Computed values

Task: estimate the Boltzmann equation in r2SCAN, with Ca's mass set to 173 result for CaTh(PO₄)₂ (calcium thorium phosphate) in Pc, #7 (temperature: 300, mass of: Ca, mass: 173.0).
Answer: coherence fraction κ_C/(κ_P + κ_C) at 300 K from r2SCAN BTE calculations with one element's mass modified 15 %, relative weight of four-phonon processes in the scattering of heat-conducting phonons at 300 K after changing the mass of one atomic species (r2SCAN Boltzmann transport) 8 % and mean free path Λ_50 at which the normalized cumulative κ_lat reaches 0.5 (r²SCAN BTE, one element's mass modified, T = 300 K) 22.4 nm

Task: estimate the DFT (r2SCAN) result for CdAuSb in F4̄3m, #216.
Answer: resistivity ρ at 300 K 24.0 μΩ-cm

Task: estimate the DFT (r2SCAN) result for Y₄GeS₃ in R3̄m, #166.
Answer: net magnetization 0.00 Bohr magnetons per atom

Q: What does r2SCAN+rVV10 give for HI in P42/n?
A: The enthalpy of formation is 0.01 eV/atom.

Task: estimate the a switching path (energies and Berry phases in r2SCAN) result for BiNbO4 in C2.
Answer: ideal switching field 43.7 MV/cm

Task: estimate the strained cells' levels (r2SCAN, without spin-orbit coupling) result for InSi₂SCl in P3m1, #156 (temperature: 300, bands: hse06, carriers: electrons, doping: 19).
Answer: electron DP constant 1.7 eV

Q: What does hybrid DFT (HSE06) give for ZrNiSe₂ in P3m1, #156?
A: The calculated bandgap is 0.43 eV.

Q: What does r2SCAN+D4 give for dreyerite (bismuth orthovanadate)?
A: The net magnetization is 0.00 Bohr magnetons per atom.